Q: What does RPBE ΔSCF on r²SCAN+rVV10 geometries give for a surface Cu atom (bonded to 9 Cu, and to Si of the adsorbate; level with the adsorbate-free surface's top heavy atom) beside the adsorbed product of the step SiH4 → SiH3* + H* on adsorbate-free Cu(111) (at a coverage of 1.14/nm²) (remark: its lab check passed, but had no case like this; the product may have lower forms)?
A: The Cu 2p3/2 core-level binding energy (CLBE, Fermi-level reference, aligned to one measured peak) is 932.92 eV and the binding energy offset of the copper 2p3/2 photoemission peak from the substrate's own peak is 0.11 eV.